{"compound": "monoclinic Co2SnO5", "space_group": "No. 14", "system": "no spin", "method": "r2SCAN+U+rVV10", "calculated electronic band gap [eV]": 2.1}
{"compound": "LaRuF7", "space_group": "P2/c", "method": "r2SCAN+rVV10", "cell volume per atom [A^3/atom]": 12}
{"compound": "orthorhombic CoSbO2(PO4)", "space_group": "No. 70", "method": "r2SCAN+U+rVV10", "formation enthalpy [eV/atom]": -1.8}
{"compound": "orthorhombic ZrNbSi(201) slab", "space_group": "No. 62", "method": "DFT-r2SCAN", "vacuum work function [eV]": 3.9}
{"compound": "orthorhombic Ca2MoCu", "space_group": "No. 51", "method": "DFT-r2SCAN", "magnetic moment [Bohr magnetons per atom]": 0.0}
{"compound": "cubic Cs3OI", "space_group": "No. 221", "method": "DFT-r2SCAN", "bulk modulus B [GPa]": 17}
{"compound": "HfTi2Cr3Ge3", "space_group": "Pnma", "system": "(001) surface", "method": "DFT-r2SCAN", "γ_surf [J/m²]": 2.0}
{"compound": "monoclinic Ga2O(CN2)2", "space_group": "No. 8", "method": "r2SCAN+rVV10", "calculated density [g cm⁻³]": 3.07, "decomposition energy ΔE_d (compound minus competing phases) [meV/atom]": 233, "cohesive energy (E_coh) [eV/atom]": 5.22}
{"compound": "SrLa3SbSe4", "space_group": "R3", "method": "DFT-r2SCAN", "cell volume per atom [A^3/atom]": 30}
{"compound": "In2TeS2", "space_group": "I41md", "method": "r2SCAN+rVV10", "formation enthalpy [eV/atom]": -0.6}
{"compound": "orthorhombic ZrOsB2", "space_group": "No. 62", "method": "DFT-r2SCAN", "calculated density [g cm⁻³]": 10.89, "decomposition energy ΔE_d (compound minus competing phases) [meV/atom]": 58, "cohesive energy (E_coh) [eV/atom]": 7.29, "N(E_F) [per eV per atom]": 0.27}
{"compound": "monoclinic LaYTiO5", "space_group": "No. 14", "method": "DFT-r2SCAN", "calculated electronic band gap [eV]": 3.0}
{"compound": "orthorhombic NdFeTe3", "space_group": "No. 63", "method": "r2SCAN+rVV10", "remark": "4f levels left out", "calculated electronic band gap [eV]": 0.0}
{"compound": "rhombohedral BaIn2BiSb", "space_group": "No. 166", "method": "HSE06 with spin-orbit coupling", "SOC-included electronic gap at the HSE06 level [eV]": 0.28, "signed inversion gap at the HSE06 level (positive if normal, negative if inverted) [eV]": -0.88}
{"compound": "tetragonal ScCr2Si2", "space_group": "No. 139", "method": "DFT-r2SCAN", "calculated density [g cm⁻³]": 4.35, "decomposition energy ΔE_d (compound minus competing phases) [meV/atom]": 4, "cohesive energy (E_coh) [eV/atom]": 4.54, "N(E_F) [per eV per atom]": 0.45}
{"compound": "MnZnSb", "space_group": "P21/m", "method": "r2SCAN+rVV10", "cell volume per atom [A^3/atom]": 19}